Computed values

compound, space group, case, theory, remark, formation energy [eV per atom]
Cd2HfSnO6, #146, -, r²SCAN, -, -2.20
Sc2InAlN4, #166, -, PET-OMAD-S (machine-learned potential), -, -1.27
Pb3Si5, #21, -, r²SCAN, -, 0.42
ScPb2TaO6, #25, -, GGA-PBEsol, -, -2.40
Y2AuP3, #187, -, PET-OMAD-S (machine-learned potential), -, -0.83
In3GaO6, #146, -, GGA-PBEsol, doubtful: it includes the strain energy of another functional's geometry, -1.68
AgInSTe, C2, C2 order, GGA-PBE, -, -0.33
Sr2PbSnO6, Fm-3m, -, MACE-MPA-0 (machine-learned potential), -, -2.05